Simulation summary

rev-vdW-DF2 run on elementary step Sc(CH3CH(CH2)CH3)Cl2* + H* → ScCl2* + CH3CH(CH3)CH3* over Al3Sc(111) with mixed Al/Sc termination (remark: this method missed its lab check; the saddle is only one stage's, and another may be higher; DFT didn't follow the whole path) finished: activation barrier from the separately adsorbed reactants = 0.75 eV